DFT results

r²SCAN run on K₂CaP₂O₇ [P2₁/c, No. 14] finished: 44 component of the elastic stiffness tensor in Voigt notation = 21.5 GPa, 55 component of the elastic stiffness tensor in Voigt notation = 19.4 GPa, 66 component of the elastic stiffness tensor in Voigt notation = 37.2 GPa, 15 component of the elastic stiffness tensor in Voigt notation = 2.2 GPa, 25 component of the elastic stiffness tensor in Voigt notation = -13.0 GPa, 35 component of the elastic stiffness tensor in Voigt notation = -4.7 GPa
r²SCAN run on AsP₃O₉ [Cc, No. 9] finished: 46 component of the elastic stiffness tensor in Voigt notation = 6.6 GPa
r²SCAN run on TbAu₃Al₇ [R3̄c, No. 167] finished: 11 component of the elastic stiffness tensor in Voigt notation = 186 GPa, 12 component of the elastic stiffness tensor in Voigt notation = 75.0 GPa, 13 component of the elastic stiffness tensor in Voigt notation = 65.7 GPa, 33 component of the elastic stiffness tensor in Voigt notation = 246 GPa, 44 component of the elastic stiffness tensor in Voigt notation = 83.5 GPa, 14 component of the elastic stiffness tensor in Voigt notation = -1.9 GPa
r2SCAN+rVV10 run on AsTe [Fm3̄m, No. 225] finished: 11 component of the elastic stiffness tensor in Voigt notation = 146 GPa, 12 component of the elastic stiffness tensor in Voigt notation = 33.2 GPa, 44 component of the elastic stiffness tensor in Voigt notation = 11.2 GPa
r²SCAN run on YSi₃N₅ [P2₁2₁2₁, No. 19] finished: 11 component of the elastic stiffness tensor in Voigt notation = 345 GPa, 12 component of the elastic stiffness tensor in Voigt notation = 103 GPa, 13 component of the elastic stiffness tensor in Voigt notation = 93.0 GPa, 22 component of the elastic stiffness tensor in Voigt notation = 347 GPa, 23 component of the elastic stiffness tensor in Voigt notation = 107 GPa, 33 component of the elastic stiffness tensor in Voigt notation = 248 GPa
r²SCAN run on La2Ni5Cu5 [Pmmm] finished: 44 component of the elastic stiffness tensor in Voigt notation = 47.3 GPa, 55 component of the elastic stiffness tensor in Voigt notation = 64.5 GPa, 66 component of the elastic stiffness tensor in Voigt notation = 53.2 GPa
r²SCAN run on La5AgSn3 [P63/mcm] finished: 11 component of the elastic stiffness tensor in Voigt notation = 99.9 GPa, 12 component of the elastic stiffness tensor in Voigt notation = 42.3 GPa, 13 component of the elastic stiffness tensor in Voigt notation = 32.4 GPa, 33 component of the elastic stiffness tensor in Voigt notation = 71.0 GPa, 44 component of the elastic stiffness tensor in Voigt notation = 28.1 GPa
r2SCAN+rVV10 run on Nb₂O₅ [P2₁/m, No. 11] finished: 11 component of the elastic stiffness tensor in Voigt notation = 200 GPa, 12 component of the elastic stiffness tensor in Voigt notation = 61.4 GPa, 13 component of the elastic stiffness tensor in Voigt notation = 15.9 GPa, 22 component of the elastic stiffness tensor in Voigt notation = 270 GPa, 23 component of the elastic stiffness tensor in Voigt notation = 11.7 GPa, 33 component of the elastic stiffness tensor in Voigt notation = 48.8 GPa
r²SCAN run on YTi₂Ru₃ [P4/mmm, No. 123] finished: 11 component of the elastic stiffness tensor in Voigt notation = 349 GPa, 12 component of the elastic stiffness tensor in Voigt notation = 93.4 GPa, 13 component of the elastic stiffness tensor in Voigt notation = 106 GPa, 33 component of the elastic stiffness tensor in Voigt notation = 324 GPa, 44 component of the elastic stiffness tensor in Voigt notation = 61.6 GPa, 66 component of the elastic stiffness tensor in Voigt notation = 61.2 GPa
r2SCAN+U run on CaCr₃O(PO₄)₃ [P2₁/m, No. 11] finished: 46 component of the elastic stiffness tensor in Voigt notation = 0.8 GPa
r2SCAN+U run on Zn3Mn2Ta4O16 [P1] finished: 45 component of the elastic stiffness tensor in Voigt notation = 10.1 GPa, 46 component of the elastic stiffness tensor in Voigt notation = -3.2 GPa, 56 component of the elastic stiffness tensor in Voigt notation = 2.0 GPa
r²SCAN run on Ti₂GeN [P6₃/mmc, No. 194] finished: 11 component of the elastic stiffness tensor in Voigt notation = 262 GPa, 12 component of the elastic stiffness tensor in Voigt notation = 119 GPa, 13 component of the elastic stiffness tensor in Voigt notation = 137 GPa, 33 component of the elastic stiffness tensor in Voigt notation = 317 GPa, 44 component of the elastic stiffness tensor in Voigt notation = 132 GPa
r2SCAN+rVV10 run on C6H7BrO4 [P21] finished: 11 component of the elastic stiffness tensor in Voigt notation = 26.2 GPa, 12 component of the elastic stiffness tensor in Voigt notation = 1.7 GPa, 13 component of the elastic stiffness tensor in Voigt notation = 0.5 GPa, 22 component of the elastic stiffness tensor in Voigt notation = 26.5 GPa, 23 component of the elastic stiffness tensor in Voigt notation = 7.0 GPa, 33 component of the elastic stiffness tensor in Voigt notation = 24.7 GPa
r²SCAN run on pyrite-type SiAs2 [Pa-3] finished: 11 component of the elastic stiffness tensor in Voigt notation = 142 GPa, 12 component of the elastic stiffness tensor in Voigt notation = 63.7 GPa, 44 component of the elastic stiffness tensor in Voigt notation = 71.7 GPa
r2SCAN+rVV10 run on Rb₂CdP₂Se₆ [P2₁/c, No. 14] finished: 46 component of the elastic stiffness tensor in Voigt notation = 1.4 GPa
r2SCAN+rVV10 run on AgCuS₆ [C2/m, No. 12] finished: 44 component of the elastic stiffness tensor in Voigt notation = 4.0 GPa, 55 component of the elastic stiffness tensor in Voigt notation = 12.2 GPa, 66 component of the elastic stiffness tensor in Voigt notation = 12.1 GPa, 15 component of the elastic stiffness tensor in Voigt notation = -2.9 GPa, 25 component of the elastic stiffness tensor in Voigt notation = 2.5 GPa, 35 component of the elastic stiffness tensor in Voigt notation = -3.6 GPa